Simulation summary

compound  space group  method  CIE 1976 lightness  a* value  CIELAB b*  chroma C*
Rh2AuAl3  P4/mmm  r²SCAN  75  7  3  7
LaCu3  Pmmn  r²SCAN  80  6  7  9
tetragonal MgTiIn2  P4/mmm  r²SCAN  82  -2  -2  2
tetragonal CePd2P2  I4/mmm  r²SCAN  75  -3  9  10
orthorhombic Ca3Zn4Sn4  Immm  r²SCAN  82  0.00  -2  2
tetragonal VGaAl2  I-4m2  r²SCAN  78  0.00  -2  2
Sr3Au2In7  R-3m  r²SCAN  85  1  6  6
tetragonal Nb4Ru4Ir5  I4/m  r²SCAN  83  -1  0.00  1
rhombohedral Sc4Zn3Al  R-3m  r²SCAN  77  1  4  4
orthorhombic ZrTi2Co  Cmcm  r²SCAN  80  0.00  0.00  0.00
hexagonal MgAuZn  P63/mmc  r²SCAN  89  6  8  10
cubic Rh7Sn  Fm-3m  r²SCAN  90  -1  7  7
LaRuZn4  Pmma  r²SCAN  75  3  1  3
monoclinic AuGaTe4  C2/m  r2SCAN+rVV10  86  -1  2  3
cubic ScHfCu4  F-43m  r²SCAN  77  -3  3  4
ScHf3  Pmm2  r²SCAN  79  -6  1  6
orthorhombic BaAg2InSn  Imm2  r²SCAN  81  -7  5  9
orthorhombic Ba2Rh3Ir2B4  Fmmm  r²SCAN  73  -1  5  5
tetragonal Ba2IrAuGe  P4/nmm  r²SCAN  69  -2  16  16
CaFe2Ga2C  P4/mmm  r²SCAN  72  1  -4  4
Sc2MgAu  P4/mmm  r²SCAN  75  3  1  4
SrCaAu2Bi2  P-3m1  r2SCAN+rVV10  81  -4  2  5
tetragonal TaVGe  P4/nmm  r²SCAN  79  -2  3  3
hexagonal La2NiPtP2  P-6m2  r²SCAN  71  -5  8  9
orthorhombic HfNb2Mo2  Cmcm  r²SCAN  80  1  4  4
tetragonal In2BiAs  I-42d  r2SCAN+rVV10  69  3  3  4
Sr2PtZn  Amm2  r²SCAN  76  -3  6  7
orthorhombic Cu2PdSi  Cmcm  r²SCAN  82  1  8  8
tetragonal ZrSnTe  P4/nmm  r²SCAN  75  1  0.00  1
Pt2Al  Pnma  r²SCAN  80  0.00  4  4
hexagonal Y3Pd2Sn3  P-62m  r²SCAN  76  5  1  6
tetragonal Pt6SnBi  P4/mmm  r²SCAN  81  0.00  -1  1